First-principles data

crystal; symmetry; case; functional; remark; frequency at which the cumulative κL reaches 50% of its total [THz]; mean free path below which phonons carry 50% of the heat [nm]
boron nitride; F4̄3m; silicon interstitial, charge +2, no free-carrier scattering, 1e20 defects/cm³, 300 K, relaxation-time approximation; PBEsol (partly with r²SCAN force constants) + T-matrix and Boltzmann transport; "the same calculation in r2SCAN missed its lab check on dopants that give free carriers; the defect's scattering is probably a little low; from a small supercell, whose images affect the defect strongly"; 9.6; 69
3C-silicon carbide; -; sodium replacing carbon, charge +2, 1 unpaired electron, Na relaxed off the site, no free-carrier scattering, 1e20 defects/cm³, 300 K, relaxation-time approximation; HSE06 (partly with r²SCAN force constants) + T-matrix and Boltzmann transport; "the same calculation in r2SCAN missed its lab check on dopants that give free carriers; the defect's scattering is probably a little low; leaves out scattering by the defect's spin or reorientation; from a small supercell, whose images affect the defect strongly; rough, as an atom is too loosely held to be harmonic"; 2.2; 1100